r2SCAN+rVV10 gives an inhibitor layer of (dimethylamino)trimethylsilane (bound by SiMe3(NMe2) → SiC5H14N* + ½ H2) on bare (111) face of rhodium (0.99 nm² cell) (remark: this method missed its lab check on layers' densities and losses) a reaction energy per molecule for raising the grafting density from 0 to 1 nm⁻² of -1.28 eV.
rev-vdW-DF2//r2SCAN+rVV10 predicts that an inhibitor layer of (dimethylamino)trimethylsilane (bound by SiMe3(NMe2) → SiC5H14N* + ½ H2) on bare tetragonal W2N(001), of the β-Mo2N type (1.46 nm² cell) (remark: r2SCAN+rVV10 missed its lab check on layers' densities and losses; its electronic state is in doubt; the slab has a lower form) has a reaction energy per molecule for raising the grafting density from 0 to 0.7 nm⁻² of -1.74 eV.
optB88-vdW//r2SCAN+rVV10 predicts that an inhibitor layer of (dimethylamino)dimethyl(3,3,3-trifluoropropyl)silane (bound by SiMe2(C2H4CF3)(NMe2) + H* → SiC5H10F3* + C2H7N) on a-HfO2 slab with 6.7 surface OH per nm² (1.19 nm² cell) (remark: r2SCAN+rVV10 missed its lab check on layers' densities and losses; one patch of a glass that a learned potential made) has a reaction energy per molecule for raising the grafting density from 0 to 0.8 nm⁻² of -1.39 eV.
rev-vdW-DF2//r2SCAN+rVV10 gives an inhibitor layer of hexanethiol (bound by HexSH → C6H13S* + ½ H2) on bare (110) face of molybdenum (1.54 nm² cell) (remark: r2SCAN+rVV10 missed its lab check on layers' densities and losses) a reaction energy per molecule for raising the grafting density from 0 to 0.7 nm⁻² of -2.99 eV.
RPBE//r2SCAN+rVV10 predicts that an inhibitor layer of aniline (bound by aniline → C6H6N* + ½ H2) on W(110), with half a layer of O in threefold hollows (2×1) (1.70 nm² cell) (remark: r2SCAN+rVV10 missed its lab check on layers' densities and losses) has a reaction energy per molecule for raising the grafting density from 0 to 0.6 nm⁻² of 0.32 eV.
r2SCAN+rVV10 predicts that an inhibitor layer of butylphosphonic acid (bound by BuPO3H2 → PC4H10O3* + ½ H2) on bare cubic TaN(100), distorted (1.54 nm² cell) (remark: this method missed its lab check on layers' densities and losses; its electronic state is in doubt; r2SCAN+rVV10's magnetism here may be an artefact) has a reaction energy per molecule for raising the grafting density from 0 to 0.6 nm⁻² of -4.09 eV.
optB88-vdW//r2SCAN+rVV10 predicts that an inhibitor layer of (dimethylamino)trimethylsilane (bound by SiMe3(NMe2) → SiC5H14N* + ½ H2) on bare Ir(111) (1.59 nm² cell) (remark: r2SCAN+rVV10 missed its lab check on layers' densities and losses) has a reaction energy per molecule for raising the grafting density from 0 to 0.6 nm⁻² of -1.09 eV.
rev-vdW-DF2//r2SCAN+rVV10 gives an inhibitor layer of butanethiol (bound by BuSH → C4H9S* + H*, opening a bond of the surface) on Si0.5Ge0.5(100) with OH on the Si end and H on the Ge end of each dimer, placed on alternate sides of the row (1.22 nm² cell) (remark: r2SCAN+rVV10 missed its lab check on layers' densities and losses; this layer may not form) a reaction energy per molecule for raising the grafting density from 0 to 0.8 nm⁻² of -0.81 eV.
rev-vdW-DF2//r2SCAN+rVV10 predicts that an inhibitor layer of ethanol (bound by EtOH + OH* → C2H5O* + H2O) on wurtzite CoO(0001) with 5.7 bridging OH per nm² (a model of cobalt's native oxide) (1.40 nm² cell) (remark: r2SCAN+rVV10 missed its lab check on layers' densities and losses; this method nearly closes the oxide's gap) has a reaction energy per molecule for raising the grafting density from 0 to 0.7 nm⁻² of -0.11 eV.
optB88-vdW//r2SCAN+rVV10 predicts that an inhibitor layer of tris(dimethylamino)(methyl)silane (bound by SiMe(NMe2)3 → SiC7H20N3* + ½ H2) on clean (100) surface of TiN (1.78 nm² cell) (remark: r2SCAN+rVV10 missed its lab check on layers' densities and losses; its electronic state is in doubt; this layer may not form) has a reaction energy per molecule for raising the grafting density from 0 to 0.6 nm⁻² of -0.81 eV.
r2SCAN+rVV10 predicts that an inhibitor layer of (tert-butyl)(dimethylamino)dimethylsilane (bound by SiMe2(tBu)(NMe2) → SiC8H20N* + ½ H2) on bare (0001) face of ruthenium (1.57 nm² cell) (remark: this method missed its lab check on layers' densities and losses) has a reaction energy per molecule for raising the grafting density from 0 to 0.6 nm⁻² of -1.62 eV.